{"compound": "rhombohedral CuLaO₃", "method": "hybrid DFT (HSE06)", "calculated band gap [eV]": 1.8}
{"compound": "ZnGa2SnO6", "space_group": "R3", "system": "no spin", "method": "DFT (r2SCAN)", "calculated band gap [eV]": 2.6}
{"compound": "Hf₂CaO₅", "space_group": "P2₁/c", "method": "hybrid DFT (HSE06)", "calculated band gap [eV]": 5.4}
{"compound": "ZrCr₂MgTe₅", "space_group": "C2/m", "method": "r2SCAN+rVV10", "calculated band gap [eV]": 0.0}